dried amorphous SiO2, with strained, exposed Si and 1.4 free OH per nm², reaction Mo(CO)6 → MoC6O6* (in which the surface's Si-O bond parts), 1.45 nm² cell
functional: rev-vdW-DF2//r2SCAN+rVV10
remark: r2SCAN+rVV10 missed its lab check on barriers; one patch of a glass that a learned potential made; the slab has a lower form
ΔE‡ (from the adsorbed state): 1.44 eV
apparent barrier (transition state vs. separated reactants): 0.92 eV